Calculated properties

Within HSEsol, CuNiPt2 (P-1, #2) is found to have an average DOS within approximately ±0.2 eV of the Fermi level of 0.312 states/eV per atom, an electron spin polarization in an energy window around E_F of -22.03 % and a largest local spin magnetic moment μ_spin of 1.292 μB.

Within HSE12, Se2W5 (I4/mmm, #139) is found to have an average DOS within approximately ±0.2 eV of the Fermi level of 0.347 states/eV per atom.

BSb2Ti2Zr4 (Amm2, #38) (+2% biaxial (100) strain at constant perpendicular cell length) was studied in DFT (PBEsol), where its average DOS within approximately ±0.2 eV of the Fermi level equals 0.429 states/eV per atom, its energy relative to the unstrained structure equals 13.79 meV/atom and its ⟨σ_∥⟩ (tension positive) equals 5.672 GPa.

Within DFT (PBEsol), HfNZr2 (Cmc21, #36) (-1.5% (010) biaxial strain) is found to have an average DOS within approximately ±0.2 eV of the Fermi level of 0.664 states/eV per atom, an energy relative to the unstrained structure of 6.784 meV/atom and a ⟨σ_∥⟩ (tension positive) of -4.126 GPa.

B2Ce2PtRh5 (I4/mmm, #139) was studied in PBEsol+SOC, where its average DOS within approximately ±0.2 eV of the Fermi level equals 1.735 states/eV per atom, its largest local spin magnetic moment μ_spin equals 0.396 μB and its largest single-atom μ_orb (magnitude) equals 0.489 μB.

FeCu2Al4 (I4/mmm) was studied in DFT (PBEsol), where its average DOS within approximately ±0.2 eV of the Fermi level equals 0.472 states/eV per atom and its energy difference ΔE with respect to the R3m phase equals -5.03 meV/atom.

Within DFT-LDA, Zr2TaCu3 (P4/mmm) is found to have an average DOS within approximately ±0.2 eV of the Fermi level of 0.995 states/eV per atom.

CoSnV2 (Immm, #71) was studied in r2SCAN meta-GGA, where its average DOS within approximately ±0.2 eV of the Fermi level equals 0.904 states/eV per atom and its average electron speed at the Fermi level equals 2.941 10⁵ m/s.

S2Se2VZr (P-6m2, #187) (lattice fixed to that of MoVS2Se2) was studied in r2SCAN meta-GGA, where its average DOS within approximately ±0.2 eV of the Fermi level equals 0.404 states/eV per atom, its electron spin polarization in an energy window around E_F equals -25.81 % and its largest local spin magnetic moment μ_spin equals 0.969 μB.

ZnSb2 (P-3m1) was studied in HSEsol, where its average DOS within approximately ±0.2 eV of the Fermi level equals 0.339 states/eV per atom and its average electron speed at the Fermi level equals 10.01 10⁵ m/s.

Within DFT (PBEsol), GaIrLiNi (F-43m, #216) is found to have an average DOS within approximately ±0.2 eV of the Fermi level of 0.344 states/eV per atom, an average electron speed at the Fermi level of 6.474 10⁵ m/s, a G_VRH of 73.24 GPa, an E_Hill of 192.7 GPa, a C11 of 232.4 GPa and a C12 of 144.6 GPa.

Within r2SCAN+D3(BJ)-ATM, La3Pt2CuIn3 (P-62m) (+4.5% shear strain between [0001] and [1-100]) is found to have an average DOS within approximately ±0.2 eV of the Fermi level of 0.571 states/eV per atom, an energy relative to the unstrained structure of 7.337 meV/atom and a shear stress component of 2.211 GPa.

Within MS-PBEl, BiGaTe3 (R3m, #160) (lattice fixed to that of BiSbTe3) (remark: doubtful: it relaxed to a cell whose proportions differ from the given one's by over 8%) is found to have an average DOS within approximately ±0.2 eV of the Fermi level of 0.637 states/eV per atom.

Ti2SnS3Se3 (P3m1) was studied in rev-vdW-DF2, where its average DOS within approximately ±0.2 eV of the Fermi level equals 0.207 states/eV per atom.

Ca2FeHfO6 (Fm-3m, #225) (lattice fixed to that of Ba2HfFeO6) was studied in DFT (PBEsol), where its average DOS within approximately ±0.2 eV of the Fermi level equals 0.393 states/eV per atom, its electron spin polarization in an energy window around E_F equals -99.95 % and its largest local spin magnetic moment μ_spin equals 1.691 μB.

Within DFT-LDA, IrO2 (P42/mnm) is found to have an average DOS within approximately ±0.2 eV of the Fermi level of 0.450 states/eV per atom.

Au3La2Pd2 (C2/m, #12) was studied in rMS-RPBEl, where its average DOS within approximately ±0.2 eV of the Fermi level equals 0.430 states/eV per atom.

Within r2SCAN-L, MoCo2Pt (P4/mmm) is found to have an average DOS within approximately ±0.2 eV of the Fermi level of 1.118 states/eV per atom, an average electron speed at the Fermi level of 2.608 10⁵ m/s, an electron spin polarization in an energy window around E_F of 39.97 % and a largest local spin magnetic moment μ_spin of 0.820 μB.

Within HSE06 hybrid DFT, V5W2 (R-3m, #166) is found to have an average DOS within approximately ±0.2 eV of the Fermi level of 0.861 states/eV per atom.

Within DFT-LDA, Ru4Ta5W (P4/mmm, #123) is found to have an average DOS within approximately ±0.2 eV of the Fermi level of 1.038 states/eV per atom.

Within WC, B2GeHf4Zn (P-6m2, #187) (lattice fixed to that of Hf4C2GeZn) is found to have an average DOS within approximately ±0.2 eV of the Fermi level of 0.572 states/eV per atom.

Within MS-B86bl, GaSi3Sr4 (Pmm2, #25) is found to have an average DOS within approximately ±0.2 eV of the Fermi level of 0.282 states/eV per atom.

Within N12, Ge3SSe2Te3 (P3m1, #156) is found to have an average DOS within approximately ±0.2 eV of the Fermi level of 0.617 states/eV per atom.

Within DFT (PBEsol), CrRh (Pm-3m, #221) is found to have an average DOS within approximately ±0.2 eV of the Fermi level of 1.210 states/eV per atom, an average electron speed at the Fermi level of 2.866 10⁵ m/s, an electron spin polarization in an energy window around E_F of 80.87 %, a G_VRH of 57.12 GPa, an E_Hill of 157.5 GPa and a largest local spin magnetic moment μ_spin of 2.350 μB.

Within DFT-LDA, AlNbRh2 (Fm-3m, #225) is found to have an average DOS within approximately ±0.2 eV of the Fermi level of 1.272 states/eV per atom and an average electron speed at the Fermi level of 2.137 10⁵ m/s.

Within HSE06 hybrid DFT, Cu3Fe2Ir4 (C2/m, #12) is found to have an average DOS within approximately ±0.2 eV of the Fermi level of 0.441 states/eV per atom, an electron spin polarization in an energy window around E_F of -7.84 % and a largest local spin magnetic moment μ_spin of 3.483 μB.

Within r2SCAN+SOC, PtAl4Ge (P4/mmm) is found to have an average DOS within approximately ±0.2 eV of the Fermi level of 0.187 states/eV per atom.

Within DFT (PBEsol), Ge (germanium) (P6/mmm, #191) is found to have an average DOS within approximately ±0.2 eV of the Fermi level of 0.402 states/eV per atom and an average electron speed at the Fermi level of 15.25 10⁵ m/s.

Within r2SCAN+D3(BJ), AgCu3Zn4 (P4/mmm) (+1.5% uniaxial strain along [001]) is found to have an average DOS within approximately ±0.2 eV of the Fermi level of 0.240 states/eV per atom.

AgCaSn2 (P4/nmm, #129) (lattice fixed to that of CaAgBi2) was studied in vdW-DF-cx, where its average DOS within approximately ±0.2 eV of the Fermi level equals 0.521 states/eV per atom.

Within DFT-LDA, infinite-layer GdNiO2 (at p = 12 GPa) is found to have an average DOS within approximately ±0.2 eV of the Fermi level of 0.358 states/eV per atom, an average electron speed at the Fermi level of 4.342 10⁵ m/s, an electron spin polarization in an energy window around E_F of -14.32 % and a largest local spin magnetic moment μ_spin of 6.806 μB.

Within DFT (PBEsol), GaNi2Y (P63/mmc, #194) (-4.5% biaxial (0001) strain at constant perpendicular cell length) is found to have an average DOS within approximately ±0.2 eV of the Fermi level of 0.561 states/eV per atom, an energy relative to the unstrained structure of 71.50 meV/atom and a ⟨σ_∥⟩ (tension positive) of -17.26 GPa.